Simulation summary

Crystal, Symmetry, Functional, First moment of the normalized nickel partial phonon density of states [cm^-1], First moment of the normalized aluminum partial phonon density of states [cm^-1], First moment of the normalized chromium partial phonon density of states [cm^-1], First moment of the normalized sulfur partial phonon density of states [cm^-1]
cubic NiAlCr4S8, "F-43m, No. 216", DFT-r2SCAN, 168, 317, 232, 282